Simulation summary

Within r2SCAN, the (100) surface of YTi2Al4 (I4/mmm) (6.8 Å film) is found to have a γ$_{surf}$ of 1.80 J/m².
Within PBEsol, neutral antisite tellurium on the sulfur sublattice in Cd$_{2}$STe (I$\bar{4}$2d) (40-atom supercell, referenced to the pure elements) is found to have a formation energy of 0.60 eV.